DFT results

Formula  System  Functional  Remark  lg of the substrate-to-substrate uptake rate ratio, W(110) divided by Ta2O5, T = 150 °C  lg of the substrate-to-substrate uptake rate ratio, W(110) divided by Ta2O5, T = 250 °C  lg of the substrate-to-substrate uptake rate ratio, W(110) divided by Ta2O5, T = 350 °C
bare W(110) vs. a-Ta2O5 (4.7 OH/nm²)  initial uptake of tetrakis(dimethylamido)hafnium after the inhibitor 3-hexyne (100 Pa; a layer with a one-molecule gap in each cell wherever it stays), under 10 Pa of precursor  transition-state theory on rev-vdW-DF2//r²SCAN+rVV10 (no better than guessing on published processes)  this method missed its lab check on sticking probabilities; first steps on ideal surfaces, not a film's selectivity; one patch of a glass that a learned potential made; the slab has a lower form; this approach missed its lab check on selectivity; uptake on Ta2O5 may be too high; uptake on W(110) is rough  -10.4  -10.5  -10.5